{"compound": "wurtzite ZnO", "space_group": "P63mc", "system": "Ag on Zn's site next to N on O's site, charge +2, spin 1, about Cs symmetry", "method": "r2SCAN on HSE06 geometries", "remark": "such values missed their lab check; not corrected for spin contamination", "spin-spin contribution to the zero-field splitting D [MHz]": 26604, "magnitude of the transverse zero-field splitting from dipolar spin-spin coupling alone [MHz]": 639}
{"compound": "β-Si3N4(0001) slab with 6.0 NH2 and 6.0 NH surface sites per nm²", "system": "reaction N-H* + SiH3Me → N-SiH2Me* + H2 (first ligand exchange), 1.50 nm² cell", "method": "r2SCAN+rVV10", "E_HOMO − E_vac of the slab after the reaction step with any gaseous product removed [eV]": -4.45, "post-reaction slab LUMO (vs. vacuum, any volatile product removed) [eV]": -0.59, "Δμz per cell (z outward, surface after the step minus surface before, any gaseous product removed) [e Å]": -0.17}
{"compound": "diamond (C)", "system": "Be at a substitutional site, charge -1, spin 1/2, about C3v symmetry, nucleus: C with 4 C at 1.53 to 1.55 Å, 2.41 Å from the atom with the most spin, mean of 3 alike", "method": "HSE", "carbon-13 contact hyperfine coupling [MHz]": 24.2, "b(¹³C) (where A∥ = a + 2b) [MHz]": 5.24, "atomic spin population (Voronoi partitioning) [electrons]": 0.038, "s-projected spin magnetization within the atom's PAW sphere [electrons]": 0.004, "atomic p spin population ρp (PAW sphere) [electrons]": 0.026}
{"compound": "cubic Y2O3", "space_group": "Ia-3", "system": "N on O's site next to a vacancy of O, charge +2, spin 1/2, about C1 symmetry, nucleus: O with 4 Y at 2.24 to 2.34 Å, 3.23 Å from the atom with the most spin", "method": "HSE", "isotropic ¹⁷O hyperfine constant A_iso [MHz]": -1.69, "uniaxial hyperfine constant b of the oxygen-17 nucleus (A∥ = a + 2b) [MHz]": -1.65, "nuclear quadrupole coupling constant of ¹⁷O [MHz]": -0.61, "EFG asymmetry parameter η": 0.79, "atomic spin population (Voronoi partitioning) [electrons]": 0.009, "atomic p spin population ρp (PAW sphere) [electrons]": 0.008}
{"compound": "reaction HCl* + O* → OH* + Cl* on Si-terminated ZrSi2(021) (axes c < a < b)", "method": "r2SCAN+rVV10//rev-vdW-DF2", "remark": "not checked against measurements", "ΔrE for separately adsorbed species [eV]": -1.65}
{"compound": "GaN", "system": "complex of the N vacancy and Mn replacing Ga, charge 0, spin 5/2, about Cs symmetry, nucleus: Ga with 4 N at 1.91 to 1.96 Å, 3.19 Å from the atom with the most spin, mean of 2 alike", "method": "HSE", "remark": "the isotropic part lacks core polarization", "gallium-69 hyperfine parameter along the principal axis of weakest coupling [MHz]": 7.38, "gallium-69 hyperfine parameter along the principal axis of second-strongest coupling [MHz]": 8.15, "largest-magnitude principal value of the ⁶⁹Ga hyperfine tensor [MHz]": 9.76}
{"compound": "amorphous ternary oxide containing indium and gallium in a mole ratio of 3 to 1", "system": "O atom (bonded to 4 In at 2.14 to 2.32 Å), defect-free, quenched sample 8", "method": "HSE06 on r2SCAN geometries", "remark": "such values missed their lab check; a learned potential made the glass", "nuclear quadrupole coupling constant C_Q of ¹⁷O [MHz]": -1.38}
{"compound": "monoclinic ZrO2", "space_group": "P2_1/c", "system": "Ni replacing Zr, charge +2, spin 1, about C1 symmetry, nucleus: O with 1 Ni at 1.86 Å and 2 Zr at 2.11 to 2.17 Å, 2.59 Å from the atom with the most spin", "method": "PBEsol on HSE06 geometries", "remark": "a lower, rearranged state exists", "isotropic ¹⁷O hyperfine constant A_iso [MHz]": -3.02, "uniaxial hyperfine constant b of the oxygen-17 nucleus (A∥ = a + 2b) [MHz]": -5.17, "nuclear quadrupole coupling constant of ¹⁷O [MHz]": -6.87, "atomic spin population (Voronoi partitioning) [electrons]": 0.059}